Calculated properties

Task: estimate the DFT-LDA result for alpha-Zn3V2O8 (remark: doubtful: it includes the strain energy of another functional's geometry).
Answer: ΔEf -2.18 eV/atom

Q: What does DFT (PBEsol) give for ordered Mg0.5Cd0.5Se0.25Te0.75 [Pm, monoclinic]?
A: The ΔEf is -0.66 eV/atom.

Task: estimate the GAM result for Cs2NbSeCl5 [I4mm, tetragonal].
Answer: ΔEf -1.46 eV/atom

Task: estimate the DFT (r2SCAN) result for Sc3FeGa3Sn2 [P-62m, hexagonal].
Answer: ΔEf -0.49 eV/atom